First-principles data

compound, system, functional, remark, A_iso(²⁹Si) [MHz], A_dip(²⁹Si) (A∥ = A_iso + 2A_dip) [MHz]
4H-SiC, "silicon-site vanadium paired with silicon-site arsenic, 4H polytype, charge 0, spin 1, on the hexagonal site of Si and the quasi-cubic site of Si, about Cs symmetry, nucleus: Si with 4 C at 1.84 to 1.90 Å, 3.1 Å from the atom with the most spin, mean of 2 alike", HSE06, the isotropic part lacks core polarization, -13.5, -0.94
c-Si, "substitutional indium impurity paired with a substitutional gold impurity, charge 0, spin 1, about C3v symmetry, nucleus: Si with 4 Si at 2.35 to 2.36 Å, 7.73 Å from the atom with the most spin, mean of 6 alike", HSE06, the ground state is unsure; the isotropic part lacks core polarization, -2.75, -0.90